DFT results

At the r²SCAN level, MgRhCuGa (Pmmm) shows a ħω_p of 6.30 eV, a vF,rms of 6.70 ×10⁵ m/s, a bulk resistivity × electron mean free path of 9.28 ×10⁻¹⁶ Ω m², an ωp,min of 5.02 eV, a Drude plasma energy (maximum over directions) of 7.10 eV and a figure of merit ρλ along the optimal transport axis of 7.45 ×10⁻¹⁶ Ω m².

According to r²SCAN, Ba5In3Sr (P63/mcm) has a ħω_p of 2.28 eV, a vF,rms of 2.74 ×10⁵ m/s, a bulk resistivity × electron mean free path of 27.7 ×10⁻¹⁶ Ω m², an ωp,min of 2.01 eV, a Drude plasma energy (maximum over directions) of 2.74 eV and a figure of merit ρλ along the optimal transport axis of 19.8 ×10⁻¹⁶ Ω m².

According to r2SCAN+rVV10, AlSi2Te6 (C2/c) has a ħω_p of 1.54 eV, a vF,rms of 3.31 ×10⁵ m/s, a bulk resistivity × electron mean free path of 71.8 ×10⁻¹⁶ Ω m², an ωp,min of 0.49 eV, a Drude plasma energy (maximum over directions) of 2.54 eV and a figure of merit ρλ along the optimal transport axis of 27.2 ×10⁻¹⁶ Ω m².

At the r²SCAN level, NiSc3Zn2 (P4/mmm) shows a ħω_p of 4.76 eV, a vF,rms of 4.73 ×10⁵ m/s, a bulk resistivity × electron mean free path of 10.7 ×10⁻¹⁶ Ω m², an ωp,min of 4.40 eV, a Drude plasma energy (maximum over directions) of 4.93 eV and a figure of merit ρλ along the optimal transport axis of 10.1 ×10⁻¹⁶ Ω m².

According to r²SCAN, Sc4AsSe3 (Cmmm) has a ħω_p of 4.16 eV, a vF,rms of 5.16 ×10⁵ m/s, a bulk resistivity × electron mean free path of 15.6 ×10⁻¹⁶ Ω m², an ωp,min of 3.89 eV, a Drude plasma energy (maximum over directions) of 4.39 eV and a figure of merit ρλ along the optimal transport axis of 14.3 ×10⁻¹⁶ Ω m².

According to r²SCAN, CoMo2Pt (Pmm2) has a ħω_p of 4.28 eV, a vF,rms of 4.64 ×10⁵ m/s, a bulk resistivity × electron mean free path of 13.1 ×10⁻¹⁶ Ω m², an ωp,min of 3.79 eV, a Drude plasma energy (maximum over directions) of 4.77 eV and a figure of merit ρλ along the optimal transport axis of 11.1 ×10⁻¹⁶ Ω m².

At the r²SCAN level, CaSc3Cu8 (P3m1) shows a ħω_p of 3.72 eV, a vF,rms of 3.64 ×10⁵ m/s, a bulk resistivity × electron mean free path of 13.6 ×10⁻¹⁶ Ω m², an ωp,min of 3.35 eV, a Drude plasma energy (maximum over directions) of 3.89 eV and a figure of merit ρλ along the optimal transport axis of 12.7 ×10⁻¹⁶ Ω m².

According to r²SCAN, Ag2AlLaMg (I-4m2) has a ħω_p of 4.93 eV, a vF,rms of 5.00 ×10⁵ m/s, a bulk resistivity × electron mean free path of 11.1 ×10⁻¹⁶ Ω m², an ωp,min of 4.04 eV, a Drude plasma energy (maximum over directions) of 5.32 eV and a figure of merit ρλ along the optimal transport axis of 9.30 ×10⁻¹⁶ Ω m².

According to r²SCAN, Au2Cu3La2 (C2/m) has a ħω_p of 3.73 eV, a vF,rms of 4.70 ×10⁵ m/s, a bulk resistivity × electron mean free path of 17.8 ×10⁻¹⁶ Ω m², an ωp,min of 3.24 eV, a Drude plasma energy (maximum over directions) of 3.98 eV and a figure of merit ρλ along the optimal transport axis of 15.6 ×10⁻¹⁶ Ω m².

At the r²SCAN level, MoPt3Rh (Cm) shows a ħω_p of 3.00 eV, a vF,rms of 2.66 ×10⁵ m/s, a bulk resistivity × electron mean free path of 16.2 ×10⁻¹⁶ Ω m², an ωp,min of 2.62 eV, a Drude plasma energy (maximum over directions) of 3.62 eV and a figure of merit ρλ along the optimal transport axis of 12.0 ×10⁻¹⁶ Ω m².

According to r2SCAN+U+rVV10, CoCrI6 (C2/c) has a ħω_p of 1.00 eV, a vF,rms of 1.19 ×10⁵ m/s, a bulk resistivity × electron mean free path of 65.1 ×10⁻¹⁶ Ω m², an ωp,min of 0.86 eV, a Drude plasma energy (maximum over directions) of 1.09 eV and a figure of merit ρλ along the optimal transport axis of 55.9 ×10⁻¹⁶ Ω m².

At the r²SCAN level, CoCu2RhSc4 (R-3m) shows a ħω_p of 4.49 eV, a vF,rms of 4.62 ×10⁵ m/s, a bulk resistivity × electron mean free path of 12.1 ×10⁻¹⁶ Ω m², an ωp,min of 4.25 eV, a Drude plasma energy (maximum over directions) of 4.60 eV and a figure of merit ρλ along the optimal transport axis of 11.3 ×10⁻¹⁶ Ω m².